Compound & Space group & Functional & Density of states within about 0.4 eV of the Fermi level [states/eV per atom] \\
\hline
monoclinic Hg$_2$Ca$_3$As$_2$P$_2$ & #8 & rev-vdW-DF2 & 0.116 \\
tetragonal W-Fe-Co compound WFeCo$_2$ & #123 & MS-B86bl & 0.673 \\